## Na₆AsPSe₈ [P4̄]
DFT-PBEsol results
electron effective mass m*: 0.44 mₑ